Computed values

formula	space group	system	method	remark	result
cubic RhSi	P2₁3, #198	antisite Si on the Rh sublattice	r²SCAN + defect scattering theory	not checked against measurements; only the initial slope, as a whole at.% may add far less; may not be converged with the cell's size	residual resistivity per atomic percent in the dilute limit 786 μΩ cm per at.%
antipolar orthorhombic (Pbca) HfO2 with Zr on 75% of the cation sites, with the dopants filling adjacent cation planes in turn, normal to the polar phase's a axis	-	stress-free, Zr24Hf8O64 cell	r²SCAN	-	shortest edge length of the pseudo-cubic unit cell 5.035 Å; intermediate axis length of the pseudocubic unit cell 5.089 Å; largest of the three pseudocubic cell lengths 5.260 Å
bare α-Al2O3(0001)	-	etch step Cl2(g) → Cl (on 1 Al) + Cl (on 1 O) (Cl2 breaking its Cl-Cl bond), 1.37 nm² cell	RPBE//r²SCAN+rVV10	not checked against measurements	activation barrier relative to the adsorbed state 0.61 eV; transition state energy with respect to the separated reactants 0.37 eV; barrier height for the reverse reaction 0.56 eV
monoclinic ordered Hf₀.₅Zr₀.₅O₂	Pc, #7	interstitial H next to a C-on-O substitution, polar orthorhombic phase, Hf and Zr in alternate (001) planes, charge -1, on the O site with 2 Hf at 2.12 to 2.24 Å and 2 Zr at 2.15 to 2.26 Å	r²SCAN	such values missed their lab check	O 1s EB(defective) − EB(pristine) in the initial-state picture for an atom 3.2 Å from the defect centre -0.15 eV; O 1s EB(defective) − EB(pristine) in the initial-state picture for an atom 3.6 Å from the defect centre -0.13 eV; O 1s EB(defective) − EB(pristine) in the initial-state picture for an atom 4.8 Å from the defect centre -0.26 eV
the gas-phase ligand exchange Al(CH3)2Cl + AlI3 → Al(CH3)2I + AlClI2	-	-	collision-limit rate theory on ωB97M-V//ωB97X-D3(BJ)	not checked against measurements; no saddle was found, and the real rate may be far lower	log10 of an upper limit on the reaction probability per collision at 100 °C in the high-pressure limit -0.2; log10 of an upper limit on the reaction probability per collision at 200 °C in the high-pressure limit -0.2; log10 of an upper limit on the reaction probability per collision at 300 °C in the high-pressure limit -0.2; log10 of an upper limit on the reaction probability per collision at 400 °C in the high-pressure limit -0.1
amorphous In-Zn oxide (In:Zn = 2:1)	-	O atom (bonded to 2 In and 2 Zn; 3.95 Å from the defect) at an O vacancy holding one H (charge +1; as H on metal; the missing O was bonded to 2 In and 2 Zn; nearest metals In at 2.1 Å, Zn at 2.2 Å, Zn at 2.6 Å, In at 2.6 Å and Zn at 3.3 Å)	LAK on r²SCAN geometries	such values missed their lab check; a learned potential made the glass	¹⁷O quadrupolar coupling constant C_Q 1.90 MHz
clean molybdenum (110) surface	-	reaction [C5H7O2]* + Hf(NMe2)4 → NMe2* + [C5H7O2]Hf(NMe2)3* (Hf(NMe2)4 = tetrakis(dimethylamido)hafnium) at a full inhibitor layer of acetylacetone (enol) (bound by Hacac → C5H7O2* + ½ H2; 3.3 per nm²), 1.54 nm² cell	r²SCAN+rVV10	an unconfirmed saddle	reacting Hf-O distance at the transition state 2.11 Å; reacting Hf-N distance at the transition state 2.92 Å; reacting N-Mo distance at the transition state 2.26 Å; reacting O-Mo distance at the transition state 4.23 Å
Ga₂O₃ (amorphous)	-	Ga atom (neighbours O at 1.85, 1.90 and 1.93 Å; H at 1.76 Å; nearest metal Ga at 2.89 Å; 1.75 Å from the defect) at an O vacancy holding one H (charge 0; as H on metal; the missing O was bonded to 3 Ga; nearest metals Ga at 1.7 Å, Ga at 1.8 Å, Ga at 2.1 Å, Ga at 3.4 Å and Ga at 3.4 Å)	r²SCAN	a learned potential made the glass; this form is never the stable one in HSE06	s-orbital spin population in the atom's PAW sphere 0.025 electrons; p-electron spin moment of the atom within its PAW sphere 0.027 electrons; local d spin magnetization in the PAW sphere 0.012 electrons
isolated neutral Si–Xe atom pair	-	lowest electronic state found, spin-unrestricted	scalar-relativistic r²SCAN	-	difference between the numbers of majority- and minority-spin electrons at 1.2 Å 2; difference between the numbers of majority- and minority-spin electrons at 1.3 Å 2; difference between the numbers of majority- and minority-spin electrons at 1.4 Å 2; difference between the numbers of majority- and minority-spin electrons at 1.5 Å 2; difference between the numbers of majority- and minority-spin electrons at 1.6 Å 2; difference between the numbers of majority- and minority-spin electrons at 1.8 Å 2
Ti_ad on free-standing ML 2H-MoSe₂	-	-	rev-vdW-DF2	such values missed their lab check	(+2/+1) level relative to the valence band maximum -0.19 eV; (+2/+1) level's depth below the conduction band minimum 1.69 eV; vacuum-aligned ε(+2/+1) -5.73 eV; (+1/0) level relative to the valence band maximum -0.48 eV; (+1/0) level's depth below the conduction band minimum 1.98 eV; vacuum-aligned ε(+1/0) -6.02 eV
gaseous Ni(C4H7N2O2)2 (C4H7N2O2 has SMILES CC(=N[O-])C(C)=NO)	-	from the crystal with space group C2/c	r²SCAN on an unrelaxed geometry taken from a crystal	-	energy of the S = 1 state relative to the S = 0 state 160 kJ/mol
methylated amorphous SiO2 (a model of SiOCH), with 2.8 Si-CH3 and 1.4 OH per nm²	-	MoOCl4 adsorbed, 1.45 nm² cell, gas at 10 Pa	transition-state theory on rev-vdW-DF2//r²SCAN+rVV10	not checked against measurements; one patch of a glass that a learned potential made; the slab may have a lower form	log10(θ) at adsorption-desorption equilibrium for the intact molecule, 250 °C, reactions ignored -8.0
Si-Si scission by F⁻(aq) (Si model cluster: SiH₂(SiH₃)-SiH₃)	-	1 further explicit water, etchant at 1 mol/L, associative path	ωB97M-V/C-PCM//B3LYP-D4	this method missed its lab check; with so few waters the separated reactants lie too high, so the etchant seems too reactive	Gibbs free energy of the reactant complex relative to the separated reactants at 25 °C 19.9 kJ mol⁻¹; ΔG‡(TS1) vs. separated reactants (Si–F formation, 25 °C) 22.8 kJ mol⁻¹; Gibbs free energy of the first intermediate (adduct) relative to the separated reactants at 25 °C 10.9 kJ mol⁻¹; G(TS2) − G(separated reactants) for the Si–Si bond-breaking step at 25 °C 52.3 kJ mol⁻¹; G(INT2) − G(separated reactants) at 25 °C (bond broken, new group on the center) 47.6 kJ mol⁻¹; free energy of the third intermediate, with the bond cleaved and a new group attached to the centre, with respect to the isolated reactants at 25 °C 44.1 kJ mol⁻¹
defect of charge +2 consisting of holes self-trapped as a peroxide in amorphous InGaZnO₄ obtained by cooling at 270 kelvin per picosecond	-	on atoms within a few Å of an O site at the top of the valence band, originally bonded to Ga at 1.82 Å, Zn at 1.86 Å, In at 2.24 Å, Fermi level at the conduction band minimum, against the perfect film	HISS	a learned potential made the glass; not checked against measurements, and a related check on crystals missed; one site in one model	formation energy of the defect in the +2 charge state 4.64 eV
amorphous Ga-Zn oxide (Ga:Zn = 1:2)	-	O atom (neighbours Ga at 1.86 Å (which has 4 O), Zn at 1.91 Å (4 O), Zn at 1.93 Å (4 O); 2.41 Å from the defect) at interstitial H (charge -1; as H on metal; nearest metals Zn at 1.6 Å, Zn at 1.6 Å, Zn at 2.6 Å, Zn at 2.8 Å and Zn at 3.5 Å)	r²SCAN	not checked against measurements; a learned potential made the glass; usually not the lowest form at this charge; includes a lasting rearrangement of the glass; without the cell's charged background, about 0.2 eV higher per unit of positive charge; with the core hole its sign may differ	initial-state O 1s core-level binding energy shift relative to the O average in the defect-free film -0.21 eV; change in the atom's initial-state O 1s binding energy on introducing the defect -0.62 eV
surface reaction CH₃C(CH₂)NC_ads → CH₃C(CH)NC_ads + H_ads on NiSi(111), Ni/Si termination	-	-	harmonic transition-state theory on rev-vdW-DF2	this method missed its lab check on barriers; the surface itself rearranges; the barrier may be far too high, as the path may not begin at the reactant's lowest pose	decadic logarithm of the forward rate coefficient in s⁻¹ at 200 °C -0.4; decadic logarithm of the forward rate coefficient in s⁻¹ at 300 °C 2.0; decadic logarithm of the forward rate coefficient in s⁻¹ at 400 °C 3.8; log10 of the reverse rate coefficient in s⁻¹ per surface site at 300 °C, for unit coverages of the reacting species 1.8